Computed values

crystal, symmetry, case, experiment, functional, computed band gap [eV]
SnO2 (tin(IV) oxide), P4_12_12, at 6 GPa, SnO2 (P42/mnm) at ambient pressure: band gap 3.6 eV (bulk), DFT (PBEsol), 0.63
cubic perovskite KZnF3, Pm-3m, -, -, DFT (PBEsol), 3.62
cubic sodium wolframate, -, "ε = -4.5% along [111], all other strain components zero", -, r2SCAN meta-GGA, 5.72
GeSb2Te4 (GST-124), -, ultrathin sheet, -, HSE06 hybrid DFT, 1.11
GaAlN2, P3m1, -, -, DFT (PBE), 3.05
KLaTi2O6, Amm2, -, -, HSE06 hybrid DFT, 3.38
Sc2AlGaN4, P-1, P-1 atomic arrangement with 80% mixed pairs, -, DFT (PBE), 1.03
Ag2PdSn, Pm, uniaxially strained by -3% along [001], -, r2SCAN meta-GGA, 0.00
tetragonal zirconium(IV) oxide, -, -, band gap 5.8 eV (tetragonal), DFT (PBE), 4.05
HfS2 (hafnium(IV) sulfide), -, "ultrathin sheet, -1% uniaxial strain along the shortest lattice vector", -, DFT (PBE), 1.25
B6N5As, Cm, -, -, r2SCAN meta-GGA, 0.83
Cd5ZnS6, P3m1, "(0001) biaxial strain, ε = +1%", -, revTPSS, 1.42